Simulation summary

1. CaCr2O4 [P21/m], double counting: following, kelvin: 600: PBEsol+DMFT at 600 K, paramagnetic paramagnetic bandgap E_g calculated with DMFT 2.5 eV, largest PM-state long-lived site magnetic moment along one axis calculated with DMFT 2.9 Bohr magnetons, largest DMFT instantaneous on-site magnetic moment (z component) 3.05 Bohr magnetons
2. Pt2CuAl [P4/mmm]: r²SCAN formation energy per atom -0.72 eV atom⁻¹
3. Re2Ru5B13 [P3m1]: r²SCAN computed E_gap 0.00 eV
4. Ba2LuFe3O8 [P4/mmm]: r2SCAN+U highest magnetic moment on any atom 3.84 Bohr magnetons, saturation magnetisation μ_0M_s 0.00 T, energy advantage of parallel spin alignment over the best alternative arrangement -254.6 meV per magnetic atom
5. Rb3AuSe2 [R-3c]: GGA-PBE mass per unit volume 4.16 g/cm3, formation energy ΔE_cp relative to the most competing phases -64 meV atom⁻¹, cohesive energy E_c 2.74 eV atom⁻¹
6. CaNi5 [P6/mmm]: r²SCAN volume 13.4 Å³/atom
7. Na2MgH4 [I4/mmm]: a fit to the RPA's screening (on r2SCAN's bands) inverse screening radius 1.13 Å⁻¹
8. LiAgFeF6 [C2]: r2SCAN+U energy advantage of parallel spin alignment over the best alternative arrangement -4 meV per magnetic atom